Simulation summary

compound	case	method	shortest Ir-Ir bond length at the adsorbate/surface interface [Å]	nearest surface Ir distance from adsorbate C [Å]	maximum C–C bond distance in the adsorbate [Å]	d_max(Ir-C) within the adsorbate [Å]
Ir(cyclo[C(CH2)CHCHCHCH])(chd) adsorbed on Ir(111)	chd: 1,3-cyclohexadiene	rev-vdW-DF2	2.55	2.10	1.54	2.26